Rh7Pt2 [C2/m]
functional: r2SCAN
spectral width of the hyperbolic region: 0.00 eV
C* value in CIELAB colour space: 3
lightness L*: 92
a*: 0.00
yellowness (b*): 3
lowest principal plasma energy: 8.15 eV